DFT results

- Hf3InN4 in Pm-3m, Mn_{In} center, 1 in every 4 substituted: SevenNet-0 (machine-learned potential) substitution energy -2.3 eV
- FePtNi2 in Pmmm, (110) surface, 8.4 Å film: LDA (VWN) DOS near E_F (about ±0.2 eV) 1.154 states/eV per atom, spin polarisation of the electronic states near the Fermi level -56.18 %, largest atomic spin magnetic moment 2.925 Bohr magnetons